Computed values

According to transition-state theory on rev-vdW-DF2//r2SCAN+rVV10, the reaction [CHO2]* + HfCp(NMe2)3 → NMe2* + [CHO2]Hf(C5H5)(NMe2)2* (HfCp(NMe2)3 = (cyclopentadienyl)tris(dimethylamido)hafnium) at a full inhibitor layer of HCOOH (bound by HCOOH → CHO2* + ½ H2; 7.4 per nm²), less one molecule per cell, on bare W(110) surface (1.48 nm² cell, gas at 10 Pa) (remark: not checked against measurements; an unconfirmed saddle; with estimated vibrations) has a log10 of the first-order rate constant for reaction of the adsorbed species, in s⁻¹, at 250 °C of -17.2.
According to transition-state theory on ωB97M-V//r2SCAN+rVV10, the reaction GeCl4 → GeCl3* + Cl* on dried a-SiO₂ substrate with strained Si exposed at the surface and free OH at 1.4 groups/nm² (1.45 nm² cell, gas at 10 Pa) (remark: r2SCAN+rVV10 missed its lab check on sticking probabilities; one patch of a glass that a learned potential made; the slab has a lower form; with estimated vibrations) has a log10 of the first-order rate constant for reaction of the adsorbed species, in s⁻¹, at 250 °C of 6.1.
At the transition-state theory on HSE06-D3(BJ)//r2SCAN+rVV10 level, the reaction [C4H10O3P]* + Ru(tmm)(CO)3 → [C4H10O3P]Ru(tmm)(CO)2* + CO (Ru(tmm)(CO)3 = tricarbonyl(trimethylenemethane)ruthenium) at a full inhibitor layer of butylphosphonic acid (bound by BuPO3H2 + H* → PC4H10O3* + H2; 5.1 per nm²) on H/Si(100)-(2×1) at one H per dimer atom (1.18 nm² cell, gas at 10 Pa) (remark: not checked against measurements; from a constrained structure, not a true saddle; with estimated vibrations) shows a log10 of the first-order rate constant for reaction of the adsorbed species, in s⁻¹, at 250 °C of -46.4.
According to transition-state theory on rev-vdW-DF2//r2SCAN+rVV10, the reaction [C4H9S]* + Hf(NMe2)4 → NMe2* + [C4H9S]Hf(NMe2)3 (Hf(NMe2)4 = tetrakis(dimethylamido)hafnium) at a full inhibitor layer of butanethiol (bound by BuSH → C4H9S* + ½ H2; 6.1 per nm²), less one molecule per cell, on bare Cu(111) surface (1.48 nm² cell, gas at 10 Pa) (remark: not checked against measurements; a surface atom is drawn up, over an unknown barrier; an inhibitor lifts off the surface, over an unknown barrier; from a constrained structure, not a true saddle; with estimated vibrations) has a log10 of the first-order rate constant for reaction of the adsorbed species, in s⁻¹, at 250 °C of -21.9.